Calculated properties

crystal & case & functional & closest approach of the molecule's F to any surface Ti atom [Å] & closest approach of the molecule's W to any surface N atom [Å] & height of the precursor's W relative to the undisturbed layer's topmost non-H atom [Å] & net QTAIM (Bader) charge of the adsorbed species [e] \\
\hline
clean TiN(100) surface & WF6 adsorbed on a full inhibitor layer of bis(dimethylamino)dimethylsilane (bound by SiMe2(NMe2)2 → SiC4H12N* + C2H6N*; 1.1 per nm²), slab cell with a surface area of 1.78 nm² & r2SCAN+rVV10 & 2.03 & 2.10 & -0.9 & -1.70 \\